DFT results

B3NP2 (Imm2, orthorhombic), -3% uniaxial deformation along [010] / PET-MAD-S 1.6 (machine-learned potential) / elastic strain energy: 14.69 meV per atom / uniaxial stress (tension positive): -16.46 GPa
In2O3 (Pbcn), +1.5% biaxial strain in the (010) plane / DFT (PBEsol) / elastic strain energy: 4.668 meV per atom / half-trace of the in-plane stress tensor (compression negative): 3.956 GPa
rock-salt SnTe (Fm-3m, cubic), +3% uniaxial deformation along [110] / DFT (PBEsol) / elastic strain energy: 4.519 meV per atom / uniaxial stress (tension positive): 1.646 GPa
two-layer pseudowollastonite (CaSiO3) (C2/c, monoclinic), biaxially strained by +1% in the (001) plane / DFT (PBEsol) / elastic strain energy: 0.891 meV per atom / half-trace of the in-plane stress tensor (compression negative): 1.076 GPa
AgZn2GaSe4 (I-42m), +1.2% uniaxial strain along [110] / Hartree-Fock / elastic strain energy: 0.736 meV per atom / uniaxial stress (tension positive): 0.744 GPa
ScGa2AlN4 (Cmmm, orthorhombic), +3% biaxial (010) strain at constant perpendicular cell length / PET-MAD-S 1.6 (machine-learned potential) / elastic strain energy: 27.02 meV per atom / half-trace of the in-plane stress tensor (compression negative): 13.88 GPa
TaP (I41md, tetragonal), -0.8% uniaxial deformation along [110] / SG4 / elastic strain energy: 1.398 meV per atom / uniaxial stress (tension positive): -3.487 GPa
Cu2ZnSiSSe3 (Cm, monoclinic), biaxially strained by +1.6% in the (001) plane / DFT (PBEsol) / elastic strain energy: 2.717 meV per atom / half-trace of the in-plane stress tensor (compression negative): 1.353 GPa
CdHg5S2Se4 (P1), +1% biaxial strain in the (001) plane / r2SCAN meta-GGA / elastic strain energy: 1.233 meV per atom / half-trace of the in-plane stress tensor (compression negative): 0.712 GPa
PbCdSnS3 (P3m1, trigonal), biaxially strained by -0.75% in the (0001) plane / SevenNet-0 (machine-learned potential) / elastic strain energy: 0.631 meV per atom / half-trace of the in-plane stress tensor (compression negative): -0.556 GPa
Na2SiSeO6 (R3, rhombohedral), +2.25% biaxial (11-20) strain at constant perpendicular cell length / PET-OMat-S (machine-learned potential) / elastic strain energy: 6.977 meV per atom / half-trace of the in-plane stress tensor (compression negative): 4.273 GPa
In3AlP2As2 (P3m1, trigonal), -4.5% uniaxial deformation along [1-100] / DFT (PBEsol) / elastic strain energy: 13.62 meV per atom / uniaxial stress (tension positive): -3.713 GPa
SrPb3S4 (R-3m, rhombohedral), +1% uniaxial deformation along [1-100] / r2SCAN+rVV10 / elastic strain energy: 0.540 meV per atom / uniaxial stress (tension positive): 0.654 GPa
Rb4AlGa3Si2Ge2 (Imm2, orthorhombic), +0.8% uniaxial deformation along [001] / DFT (PBEsol) / elastic strain energy: 0.536 meV per atom / uniaxial stress (tension positive): 0.732 GPa
RbIn2TlSe4 (P-6m2, hexagonal), biaxially strained by +2% in the (10-10) plane / SevenNet-0 (machine-learned potential) / elastic strain energy: 3.272 meV per atom / half-trace of the in-plane stress tensor (compression negative): 0.882 GPa
Au3VSe4 (P-43m, cubic), biaxially strained by +0.75% in the (110) plane / r2SCAN meta-GGA / elastic strain energy: 0.493 meV per atom / half-trace of the in-plane stress tensor (compression negative): 0.391 GPa